{"compound": "SeS (selenium monosulfide)", "space_group": "P1", "method": "HSEsol", "calculated minimum direct band gap [eV]": 2.963}
{"compound": "Co4P4SeS3", "space_group": "R3", "method": "evGW0@r²SCAN", "calculated minimum direct band gap [eV]": 1.775}
{"compound": "GaAl4As2Bi3", "space_group": "I-4m2", "method": "HSE06 hybrid DFT", "calculated minimum direct band gap [eV]": 0.635}
{"compound": "TlAlF4 (thallium tetrafluoroaluminate)", "space_group": "P4/mmm", "method": "r²SCAN+SOC", "calculated minimum direct band gap [eV]": 4.578}